Task: estimate the HSE06+D3 result for hexagonal LaFBr2 [P63/mmc, no. 194] (uniaxial strain ε = -0.75% along [11-20]).
Answer: cell volume per atom 27 Å3/atom